{"compound": "hexagonal La1 Pd5", "space_group": "P6/mmm, No. 191", "system": "cell and coordinates from the r²SCAN meta-GGA", "method": "r2SCAN + spin-orbit coupling + Boltzmann transport with a constant relaxation time", "remark": "the same calculation in r2SCAN missed its lab check on Hall coefficients for a constant mean free path", "ordinary RH at 295 K (H ∥ a, low-field limit, negative if electron-like) [×10⁻¹⁰ m³/C]": 0.930, "weak-field ordinary Hall constant at 295 K for a c-axis field (positive if hole-like) [×10⁻¹⁰ m³/C]": 2.15, "orientation-averaged normal Hall coefficient at 295 K (low field, negative for n-type conduction) [×10⁻¹⁰ m³/C]": 1.34}
{"compound": "Pd2Sb", "space_group": "Cmc21", "system": "r2SCAN structure, axes a < c < b", "method": "HSE06 hybrid DFT", "average carrier speed at the Fermi level [×10⁵ m/s]": 6.38}
{"compound": "amorphous SiO2 with 4.1×10¹⁴ OH/cm²", "system": "reaction O-H* + Hf(MeCp)2Me(OMe) → O-Hf(MeCp)2Me* + MeOH (Hf(MeCp)2Me(OMe) = methoxo(methyl)bis(methylcyclopentadienyl)hafnium) at a full inhibitor layer of trimethoxy(propyl)silane (bound by Si(nPr)(OMe)3 + H* → SiC5H13O2* + CH4O; 2.8 per nm²), less one molecule per cell,, slab cell with a surface area of 1.45 nm²", "method": "ωB97M-V//r2SCAN+rVV10", "remark": "not checked against measurements; one patch of a glass that a learned potential made; the slab has a lower form", "saddle-point energy relative to the isolated reactants [eV]": -0.23, "energy barrier with respect to the adsorbed state [eV]": 0.80, "inhibitor-induced shift in transition-state energy (inhibited minus uninhibited surface, each at its best site) [eV]": 0.69, "ΔE, separated reactants → separated products [eV]": -0.33}
{"compound": "amorphous Al2O3 with 7.2×10¹⁴ OH/cm²", "system": "Mo(CO)6 adsorbed on a full inhibitor layer of ethanethiol (bound by EtSH + OH* → C2H5S* + H2O; 4.5 per nm²), slab cell with a surface area of 1.11 nm²", "method": "optB88-vdW//r2SCAN+rVV10", "remark": "not checked against measurements; one patch of a glass that a learned potential made; the slab has a lower form", "molecular E_ads, negative for exothermic adsorption [eV]": -0.60}